[r2SCAN0] RbMgBiCl6 (P312), at 3 GPa: strong-absorption onset (α = 10 μm⁻¹) = 6.063 eV, reflectivity R(λ = 589 nm) = 8.272 %, refractive index at 589 nm = 1.808, optical extinction coefficient at a wavelength of 589 nm = 0.000, refractive index at 193 nm = 2.729, optical extinction coefficient at a wavelength of 193 nm = 0.843